Calculated properties

DFT (PBE) run on HfZrTiSe6, sheet, +1.2% biaxial strain in its plane finished: mean NN distance = 2.637 Å, out-of-plane distance between the outermost atoms = 3.179 Å, shortest bond length from Hf to its first coordination sphere = 2.671 Å, longest Hf–X distance (X = first-shell neighbor) = 2.705 Å
DFT (PBE) run on trigonal ordered Ga0.5Al0.5N [P3m1, no. 156], ε_biax = -2% in the (0001) plane finished: total (electronic + ionic) dielectric constant = 9.4